Simulation summary

With LAK + Landauer transport, we obtain for the Σ13 (431)[-111] symmetric tilt grain boundary in fcc Au (remark: the same calculation in r2SCAN missed its lab check) a RA of 0.152 fΩ m², a ⟨R⟩, average electron reflection probability of 11.9 % and a Landauer conductance divided by cross-sectional area of 0.7853 ×10¹⁵ S/m². With PBE0-D3(BJ)//ωB97X-D3(BJ), we obtain for the reaction As(O)H(g) → AsO(g) + H(g) (remark: not checked against measurements) a BDE(0 K) of 2.41 eV. Calculations on Au_5/TiN(100) (clean surface) (minimum-energy surface-parallel geometry) with r²SCAN+rVV10 yield a shortest Au-Au bond length in the cluster of 2.64 Å, a shortest distance to a surface Ti atom of 2.62 Å, a Σq_Bader over the cluster atoms of -1.75 e, a cluster-projected net spin moment, Hirshfeld scheme of 0.0 Bohr magnetons and an E_adh (vs. isolated cluster at its as-adsorbed geometry, positive if bound) of 8.53 eV. With LDA, we obtain for an AbbA BcA-stacked parallel SnS2-on-GaS heterobilayer (stacking listed bottom to top, anions in uppercase, layers strained to a common in-plane lattice constant) (remark: not checked against measurements) a valence band edge referenced to the upper vacuum level of -6.292 eV and a conduction-band minimum (CBM) measured from the upper-surface vacuum level of -5.339 eV.